Simulation summary

crystal, symmetry, case, functional, remark, workfunction [eV], measured
Pd2Ni3, C2/m, "(100) surface, 11.2 Å film", DFT (PBE), -, 4.85, -
MnCoPd2(110) surface, No. 47, d_slab = 8.9 Å, DFT (PBE), -, 4.72, -
La3Ga(111) surface, No. 221, d_slab = 11.4 Å, DFT (PBE), -, 2.98, -
RuCoSi2(110) surface, No. 123, d_slab = 8.1 Å, optB88-vdW, -, 4.91, -
C, -, freestanding sheet, BLYP, -, 3.87, -
dhcp Pd(10-10) surface, -, d_slab = 4.7 Å, RPBE, -, 5.04, "Pd (Fm-3m): work function 4.99 eV (Richardson value, thermionic emission)"
MnVP2, Pmn21, "(010) surface, 10.6 Å film", DFT (PBEsol), doubtful, 4.85, -
T′-La2CuO4, I4/mmm, "(100) surface, 4.0 Å film", DFT (PBEsol), -, 4.46, -
ordered In0.8Al0.2P0.4As0.6(100) surface, No. 5, d_slab = 4.7 Å, DFT (PBE), -, 4.10, -
EuGe2(11-20) surface, No. 191, d_slab = 8.8 Å, DFT (PBE), -, 3.64, -
FeB(001) surface, No. 62, d_slab = 4.0 Å, DFT (PBE), -, 4.77, FeB (Pnma): work function 3.6 eV
FeB4, Pnnm, "(001) surface, 6.0 Å film", r2SCAN meta-GGA, doubtful, 5.44, -